DFT results

Re7CN2 (P63/mmc) / DFT-r2SCAN / shear modulus: 234 GPa / Young's modulus: 592 GPa
NiHfO3 (R-3) / r2SCAN+U / bulk modulus: 181 GPa
orthorhombic Rb2O2 (Immm) / DFT-r2SCAN / density: 3.80 g/cm³ / energy above competing phases: -94 meV/atom / cohesive energy: 2.91 eV/atom; vs measured: density = 3.65 g/cm³ (273 K)
tetragonal Fe3Zn (P42/mcm) / DFT-r2SCAN / volume: 12 Å³ per atom
monoclinic CsPa3O2N4 (C2/c) / r2SCAN+rVV10 / density: 8.50 g/cm³ / cohesive energy: 6.98 eV/atom
tetragonal Ca2Pd7ZnP3 (I-4m2) / DFT-r2SCAN / density: 7.52 g/cm³ / energy above competing phases: -11 meV/atom / cohesive energy: 4.26 eV/atom / states at Fermi level: 0.32 per eV per atom
LiHfIrSn (F-43m) / DFT-r2SCAN / shear modulus: 82.1 GPa / Young's modulus: 210 GPa
orthorhombic LiNi2ScO4 (Cmmm), (021) slab / DFT-r2SCAN (remark: on (021), next to Ni and O) / barrier to splitting gaseous H2 in r2SCAN: 0.46 eV / barrier to splitting adsorbed H2 in r2SCAN: 0.57 eV / transition-state energy for splitting H2 in r2SCAN: 0.46 eV / energy of H2's fragments side by side in r2SCAN: 0.22 eV
Bi2GaTiVO9 (Cm) / r2SCAN+rVV10 / shear modulus: 48 GPa / Young's modulus: 123 GPa
triclinic Cs2NiPt3Ge4 (P1), (10-1) slab, NSP calculation / DFT-r2SCAN / surface energy: 0.4 J/m²
hexagonal Ga2SeS (P63mc) / DFT-r2SCAN / formation energy: -0.7 eV per atom
monoclinic TlBe31PTe31 (Cm) / DFT-r2SCAN / volume: 23 Å³ per atom
tetragonal ZnBeTe2 (P-4m2), interstitial hydrogen atom / the study of a defect (r2SCAN+rVV10, against HSE06's band edges) / defect's formation energy in mid-gap, under the growth that favours it: 1.53 eV
cubic MgO2 (Pa-3) / r2SCAN+rVV10 / volume: 9 Å³ per atom
monoclinic LiTi3O4 (C2/m) / DFT-r2SCAN (remark: the magnetic order is undecided) / largest atomic moment: 0.29 μB / magnetisation: 0.04 T / size of the spin polarisation at Fermi level: 3 % / lead of parallel spins over the best other order: 3 meV per magnetic atom
tetragonal ScRh2Si2 (I4/mmm) / DFT-r2SCAN / volume: 15 Å³ per atom
AuAlS2 (Pna21), (100) surface / DFT-r2SCAN (remark: on (100), next to Au) / barrier to splitting gaseous H2 in r2SCAN: 0.59 eV / barrier to splitting adsorbed H2 in r2SCAN: 0.65 eV / transition-state energy for splitting H2 in r2SCAN: 0.59 eV / energy of H2's fragments side by side in r2SCAN: 0.33 eV
tetragonal YMg5Ge (I4/mmm) / DFT-r2SCAN / bulk modulus: 51 GPa
orthorhombic Zn25Be2S26 (Imm2), (010) slab / DFT-r2SCAN / surface energy: 0.5 J/m²
triclinic Rb6CuZnNb3Te12 (P-1) / r2SCAN+rVV10 / formation energy: -0.8 eV per atom
orthorhombic BeThN2 (Pna21) / DFT-r2SCAN / magnetic moment: 0.0 μB per atom
monoclinic NaCo2O4 (P21/m), (001) slab / r2SCAN+U+rVV10 / surface energy: 0.8 J/m²
orthorhombic AcVO4 (Pnma), NSP calculation / DFT-r2SCAN / density: 6.61 g/cm³ / cohesive energy: 6.52 eV/atom
tetragonal UZr3C4 (I4/mmm), (100) slab / DFT-r2SCAN (remark: on (100), with the saddle 0.10 eV below the gas) / barrier to splitting gaseous NH3 in r2SCAN: 0.00 eV
B1 InN / DFT-r2SCAN / density: 8.48 g/cm³ / cohesive energy: 3.52 eV/atom; vs measured: InN (P63mc): cohesive energy = 3.86 eV per atom (heats of formation); InN (wurtzite, P63mc): density = 6.88 g/cm³ (300 K)
perovskite GdGaO3, (010) slab, against: GaN / DFT-r2SCAN (remark: about 0.7 eV less on a face of like energy) / semilocal ionisation energy: 6.94 eV / semilocal electron affinity: 2.30 eV
triclinic AgAu6Sc7O14 (P-1) / DFT-r2SCAN / volume: 14 Å³ per atom
tetragonal NaCaSbO4 (P4122) / DFT-r2SCAN / shear modulus: 44 GPa / Young's modulus: 112 GPa
rhombohedral Sr2Ca3F10 (R-3m) / DFT-HSE06 / calculated band gap: 9.1 eV
LiNd3CuSn(SO4)4(TeO3)4 (P1) / r2SCAN+U (remark: 4f moments left out; the magnetic order is undecided) / largest atomic moment: 0.73 μB / magnetisation: 0.02 T / lead of parallel spins over the best other order: 0.0 meV per magnetic atom
monoclinic Gd2MgHfO6 (P21/c) / DFT-r2SCAN (remark: without LO-TO splitting) / highest zone-center phonon: 689 cm⁻¹
V8S7 (Pm) / DFT-HSE06 / calculated least direct gap: 1.93 eV